Computed values

Within DD-PBE0 on HSE06 geometries, V$_{La}$–Ge$_{La}$ in hexagonal La$_2$O$_3$ (No. 164) (charge -1, spin 1/2, about C1 symmetry, nucleus: La with 7 O at 2.28 to 2.88 Å, 2.88 Å from the atom with the most spin) (remark: this charge is never the stable one; the isotropic part lacks core polarization) is found to have an A$_{iso}$(¹³⁹La) of -12.9 MHz and a lanthanum-139 axial hyperfine parameter b (with A∥ = a + 2b) of 0.65 MHz.

Li$_{i}$–La$_{Hf}$ in monoclinic HfO$_2$ (No. 14) (charge +2, spin 1, about C1 symmetry, nucleus: La with 7 O at 2.29 to 2.44 Å, part of the defect, 2.38 Å from the atom with the most spin) was studied in DD-PBE0 on HSE06 geometries (remark: the isotropic part lacks core polarization), where its A$_{iso}$(¹³⁹La) equals 88.1 MHz and its lanthanum-139 axial hyperfine parameter b (with A∥ = a + 2b) equals -16.7 MHz.

V$_{O}$–La$_{Zr}$ in HfO$_4$Zr (No. 7) (polar orthorhombic phase, Hf and Zr in alternate (001) planes, charge 0, spin 1/2, on the O site with 1 Hf and 2 Zr at a mean 2.11 Å, about C1 symmetry, nucleus: La with 7 O at 2.30 to 2.81 Å, part of the defect, 3.71 Å from the atom with the most spin) was studied in PBEsol on HSE06 geometries (remark: the isotropic part lacks core polarization), where its A$_{iso}$(¹³⁹La) equals 354 MHz and its lanthanum-139 axial hyperfine parameter b (with A∥ = a + 2b) equals 41.6 MHz.

O$_{i}$–La$_{Al}$ in alpha-Al$_2$O$_3$ (charge +2, spin 1, about C1 symmetry, nucleus: La with 11 O at 2.11 to 3.06 Å, part of the defect, 4.18 Å from the atom with the most spin) was studied in PBEsol on HSE06 geometries (remark: the isotropic part lacks core polarization), where its A$_{iso}$(¹³⁹La) equals -10.2 MHz and its lanthanum-139 axial hyperfine parameter b (with A∥ = a + 2b) equals 24.1 MHz.